Simulation summary

Formula	Symmetry	Functional	Remark	ΔH$_{mix}$ relative to ScZrSe$_{3}$ (P$\bar{6}$c2) and ScZrS$_{3}$ (P$\bar{6}$c2) [meV/atom]
ordered ScZrSe$_{0.5}$S$_{2.5}$	Pm	DFT-LDA	doubtful: it includes the strain energy of another functional's geometry	2.064